Simulation summary

We ran HSE06 (partly with r2SCAN force constants) + T-matrix and Boltzmann transport on In-site Hf in rhombohedral ZnInGaO4 (space group R3m, no. 160) (ordered host, defect charge +1, defect density 1E20/cm³, carrier scattering of phonons omitted, direction-averaged) (remark: the same calculation in r2SCAN missed its lab check on dopants that give free carriers; the defect's scattering is probably a little low; the real, disordered material conducts heat much less well) and found that its lattice thermal conductivity at 200 K is 38.1 W/(m K), its lattice thermal conductivity at 400 K is 16.4 W/(m K) and its lattice thermal conductivity at 600 K is 10.5 W/(m K).

We ran r2SCAN + T-matrix and Boltzmann transport on Zr on B's site in zinc-blende BP (space group F-43m) (charge +1, Zr relaxed off the site, no free-carrier scattering, 1e20 defects/cm³) (remark: this method missed its lab check on dopants that give free carriers) and found that its lattice thermal conductivity at 200 K is 184 W/(m K), its lattice thermal conductivity at 400 K is 96.1 W/(m K) and its lattice thermal conductivity at 600 K is 71.7 W/(m K).

When a Pd substitutional in cubic C (space group Fd-3m, no. 227) (1 × 10²⁰ cm⁻³ defects in the +1 charge state, 1 unpaired electron each, excluding scattering by free carriers) is calculated with PBEsol (partly with r2SCAN force constants) + T-matrix and Boltzmann transport (remark: the same calculation in r2SCAN missed its lab check on dopants that give free carriers; leaves out scattering by the defect's spin or reorientation; rough, as its spin state depends on the k-points), the lattice thermal conductivity at 200 K is 397 W/(m K), the lattice thermal conductivity at 400 K is 373 W/(m K) and the lattice thermal conductivity at 600 K is 355 W/(m K).

We ran HSE06 (partly with r2SCAN force constants) + T-matrix and Boltzmann transport on C-site Mg in 4H-SiC (space group P63mc, no. 186) (4H, C k site, neutral charge state, off-site Mg (interstitial–vacancy-like), defect concentration 1×10²⁰ cm⁻³, directionally averaged) (remark: the same calculation in r2SCAN missed its lab check; from a small supercell, whose images affect the defect strongly) and found that its lattice thermal conductivity at 200 K is 281 W/(m K), its lattice thermal conductivity at 400 K is 124 W/(m K) and its lattice thermal conductivity at 600 K is 85.8 W/(m K).

We ran PBEsol (partly with r2SCAN force constants) + T-matrix and Boltzmann transport on Zn on Ga's site in alpha-Ga2O3 (space group R-3c) (charge -1, no free-carrier scattering, 1e20 defects/cm³, averaged over directions) (remark: the same calculation in r2SCAN missed its lab check on dopants that give free carriers; the defect's scattering is probably a little low) and found that its lattice thermal conductivity at 200 K is 25.1 W/(m K), its lattice thermal conductivity at 400 K is 10.7 W/(m K) and its lattice thermal conductivity at 600 K is 6.97 W/(m K).

We ran PBEsol (partly with r2SCAN force constants) + T-matrix and Boltzmann transport on Ar in an interstitial position in Si (uncharged defects, concentration 1×10^20 cm^-3) (remark: the same calculation in r2SCAN missed its lab check) and found that its lattice thermal conductivity at 200 K is 113 W/(m K), its lattice thermal conductivity at 400 K is 56.5 W/(m K) and its lattice thermal conductivity at 600 K is 38.7 W/(m K).

We ran r2SCAN + T-matrix and Boltzmann transport on a Cr substitutional in Ge (defect charge -1, spin moment 3 μB, concentration 1·10²⁰ cm⁻³, neglecting scattering by free electrons and holes) (remark: this method missed its lab check on dopants that give free carriers; leaves out scattering by the defect's spin or reorientation) and found that its lattice thermal conductivity at 200 K is 29.2 W/(m K), its lattice thermal conductivity at 400 K is 18.8 W/(m K) and its lattice thermal conductivity at 600 K is 14.0 W/(m K).

When Sb on Al's site in α-Al2O3 (space group R-3c) (charge -2, Sb relaxed off the site, no free-carrier scattering, 1e20 defects/cm³, averaged over directions) is calculated with PBEsol (partly with r2SCAN force constants) + T-matrix and Boltzmann transport (remark: the same calculation in r2SCAN missed its lab check on dopants that give free carriers; the defect's scattering is probably a little low; may not be converged in the phonon mesh; the change in the bonds probably reaches beyond the atoms calculated), the lattice thermal conductivity at 200 K is 33.7 W/(m K), the lattice thermal conductivity at 400 K is 17.4 W/(m K) and the lattice thermal conductivity at 600 K is 12.4 W/(m K).

When Ni in an interstitial position in zincblende BAs (uncharged defects, concentration 1×10^20 cm^-3) is calculated with r2SCAN + T-matrix and Boltzmann transport (remark: this method missed its lab check; rough, as an atom is too loosely held to be harmonic), the lattice thermal conductivity at 200 K is 260 W/(m K), the lattice thermal conductivity at 400 K is 202 W/(m K) and the lattice thermal conductivity at 600 K is 161 W/(m K).

We ran PBEsol (partly with r2SCAN force constants) + T-matrix and Boltzmann transport on P-site B in InP (charge state -2, free-carrier scattering neglected, defect concentration 1 × 10²⁰ cm⁻³) (remark: the same calculation in r2SCAN missed its lab check on dopants that give free carriers; the defect's scattering is probably a little low) and found that its lattice thermal conductivity at 200 K is 47.1 W/(m K), its lattice thermal conductivity at 400 K is 23.2 W/(m K) and its lattice thermal conductivity at 600 K is 14.6 W/(m K).

We ran HSE06 (partly with r2SCAN force constants) + T-matrix and Boltzmann transport on S on O's site in wurtzite ZnO (space group P63mc) (neutral, 1e20 defects/cm³, averaged over directions) (remark: the same calculation in r2SCAN missed its lab check) and found that its lattice thermal conductivity at 200 K is 70.3 W/(m K), its lattice thermal conductivity at 400 K is 31.7 W/(m K) and its lattice thermal conductivity at 600 K is 19.8 W/(m K).

We ran HSE06 (partly with r2SCAN force constants) + T-matrix and Boltzmann transport on Ga-site Zn in GaSb (charge state -1, free-carrier scattering neglected, defect concentration 1 × 10²⁰ cm⁻³) (remark: the same calculation in r2SCAN missed its lab check on dopants that give free carriers; the defect's scattering is probably a little low) and found that its lattice thermal conductivity at 200 K is 55.2 W/(m K), its lattice thermal conductivity at 400 K is 26.5 W/(m K) and its lattice thermal conductivity at 600 K is 16.8 W/(m K).

We ran PBEsol (partly with r2SCAN force constants) + T-matrix and Boltzmann transport on Mg-site Nb in MgO (1×10^20 uncharged defects per cm³, each with 3 unpaired electrons) (remark: the same calculation in r2SCAN missed its lab check; leaves out scattering by the defect's spin or reorientation) and found that its lattice thermal conductivity at 200 K is 57.7 W/(m K), its lattice thermal conductivity at 400 K is 30.8 W/(m K) and its lattice thermal conductivity at 600 K is 20.5 W/(m K).

When interstitial H in β-Si3N4 (space group P63/m) (charge +1, no free-carrier scattering, 1e20 defects/cm³, averaged over directions) is calculated with PBEsol (partly with r2SCAN force constants) + T-matrix and Boltzmann transport (remark: the same calculation in r2SCAN missed its lab check on dopants that give free carriers; the defect's scattering is probably a little low; this method makes the pure crystal's conductivity far too high), the lattice thermal conductivity at 200 K is 237 W/(m K), the lattice thermal conductivity at 400 K is 98.1 W/(m K) and the lattice thermal conductivity at 600 K is 60.9 W/(m K).

When the Al vacancy in AlSb (charge state -3, free-carrier scattering neglected, defect concentration 1 × 10²⁰ cm⁻³) is calculated with r2SCAN + T-matrix and Boltzmann transport (remark: this method missed its lab check on dopants that give free carriers; the defect's scattering is probably a little low; the change in the bonds probably reaches beyond the atoms calculated; a lower structure may have been missed; this charge state may not be the stable one), the lattice thermal conductivity at 200 K is 24.3 W/(m K), the lattice thermal conductivity at 400 K is 15.3 W/(m K) and the lattice thermal conductivity at 600 K is 11.5 W/(m K).

We ran PBEsol (partly with r2SCAN force constants) + T-matrix and Boltzmann transport on Ga-site Co in GaN (1 × 10^20 defects per cm^3, each with charge -1 and 3 unpaired electrons, no scattering by free carriers, mean over crystal directions) (remark: the same calculation in r2SCAN missed its lab check on dopants that give free carriers; the defect's scattering is probably a little low; leaves out scattering by the defect's spin or reorientation) and found that its lattice thermal conductivity at 200 K is 270 W/(m K), its lattice thermal conductivity at 400 K is 125 W/(m K) and its lattice thermal conductivity at 600 K is 82.3 W/(m K).

We ran r2SCAN + T-matrix and Boltzmann transport on Ge-site N in zincblende Ge0.5Si0.5 (ordered structure, neutral defect with 1 unpaired electron, N relaxed off-site, defect concentration 1×10²⁰ cm⁻³) (remark: this method missed its lab check; leaves out scattering by the defect's spin or reorientation; the real, disordered material conducts heat much less well) and found that its lattice thermal conductivity at 200 K is 64.2 W/(m K), its lattice thermal conductivity at 400 K is 38.4 W/(m K) and its lattice thermal conductivity at 600 K is 29.3 W/(m K).

We ran PBEsol (partly with r2SCAN force constants) + T-matrix and Boltzmann transport on Al-site P in AlAs (charge state +2, free-carrier scattering neglected, defect concentration 1 × 10²⁰ cm⁻³) (remark: the same calculation in r2SCAN missed its lab check on dopants that give free carriers; the defect's scattering is probably a little low) and found that its lattice thermal conductivity at 200 K is 68.6 W/(m K), its lattice thermal conductivity at 400 K is 35.0 W/(m K) and its lattice thermal conductivity at 600 K is 22.9 W/(m K).

We ran HSE06 (partly with r2SCAN force constants) + T-matrix and Boltzmann transport on V on Ga's site in zinc-blende GaP (space group F-43m) (neutral, 2 unpaired electrons, 1e20 defects/cm³) (remark: the same calculation in r2SCAN missed its lab check; leaves out scattering by the defect's spin or reorientation; from a small supercell, whose images affect the defect strongly) and found that its lattice thermal conductivity at 200 K is 101 W/(m K), its lattice thermal conductivity at 400 K is 54.1 W/(m K) and its lattice thermal conductivity at 600 K is 36.5 W/(m K).

When Ge-site Y in rutile GeO2 (space group P42/mnm, no. 136) (defect charge -1, conc. 1E20 cm-3, w/o free-carrier scattering, directional avg.) is calculated with HSE06 (partly with r2SCAN force constants) + T-matrix and Boltzmann transport (remark: the same calculation in r2SCAN missed its lab check on dopants that give free carriers; the defect's scattering is probably a little low), the lattice thermal conductivity at 200 K is 60.3 W/(m K), the lattice thermal conductivity at 400 K is 29.2 W/(m K) and the lattice thermal conductivity at 600 K is 19.6 W/(m K).

We ran HSE06 (partly with r2SCAN force constants) + T-matrix and Boltzmann transport on In-site Sn in InN (defect charge +1, conc. 1E20 cm-3, w/o free-carrier scattering, directional avg.) (remark: the same calculation in r2SCAN missed its lab check on dopants that give free carriers; the defect's scattering is probably a little low) and found that its lattice thermal conductivity at 200 K is 173 W/(m K), its lattice thermal conductivity at 400 K is 77.9 W/(m K) and its lattice thermal conductivity at 600 K is 49.0 W/(m K).

We ran r2SCAN + T-matrix and Boltzmann transport on P-site Cl in cubic AlP (charge state +2, free-carrier scattering neglected, defect concentration 1 × 10²⁰ cm⁻³) (remark: this method missed its lab check on dopants that give free carriers; the defect's scattering is probably a little low) and found that its lattice thermal conductivity at 200 K is 72.1 W/(m K), its lattice thermal conductivity at 400 K is 40.5 W/(m K) and its lattice thermal conductivity at 600 K is 28.3 W/(m K).

When Bi on Ga's site in zinc-blende GaAs (space group F-43m) (neutral, 1e20 defects/cm³) is calculated with HSE06 (partly with r2SCAN force constants) + T-matrix and Boltzmann transport (remark: the same calculation in r2SCAN missed its lab check; from a small supercell, whose images affect the defect strongly), the lattice thermal conductivity at 200 K is 26.0 W/(m K), the lattice thermal conductivity at 400 K is 15.9 W/(m K) and the lattice thermal conductivity at 600 K is 11.6 W/(m K).